Benchmark for NaLaO2 (I41/amd)

### Lattice constant c
| source | value | notes |
|---|---|---|
| PBE | 11.53 Å | calculated |
| PBEsol | 11.36 Å | calculated |
| expt. | 11.29 Å | α-LiFeO2 type |

### Lattice constant a
| source | value | notes |
|---|---|---|
| PBEsol | 4.768 Å | calculated |
| PBE | 4.817 Å | calculated |
| expt. | 4.8 Å | α-LiFeO2 type |